tetragonal MoCuAl$_{4}$ (P4/mmm), Cr-on-Mo substitution, sublattice concentration 1/4
functional: PBEsol
energy of substitution: 0.4 eV

rhombohedral SrZrPI (R3m)
functional: HSE12
N(E) within ~0.2 eV of E$_{F}$: 0.226 states/eV per atom
⟨v$_{F}$⟩: 1.989 10⁵ m/s